According to PBEsol on r2SCAN+rVV10 geometries, a free-standing (001) slab of tetragonal (P42/nmc) Hf0.5Zr0.5O2 with 4 cation layers (indices defined for lattice constants 3.6, 3.6, 5.2 Å, hafnium and zirconium occupying alternate planes, double-sided adsorption with 2 H2O per side in a 26 Å² cell) (remark: the same calculation in r2SCAN+rVV10 missed its lab check; the bare film is only metastable; it may have no barrier to the lower form; only metastable) has a [E(slab + n H2O) − E(bare slab) − n E(H2O)]/n of -1.208 eV.
At the one-shot HSE06 on r2SCAN+rVV10 orbitals and geometries level, a free-standing (011) film of 8 cation layers cut from polar orthorhombic (Pca21) HfO2 (polar axis c, at +1.5% biaxial strain, with 1 × (OH⁻ added on the positive face and H⁺ added on the negative face) per 38 Å² cell) (remark: not checked against measurements; the bare film is only metastable) shows an E_ads per charge pair put on the faces of the bare film by taking up H2O (negative if favourable) of -2.448 eV.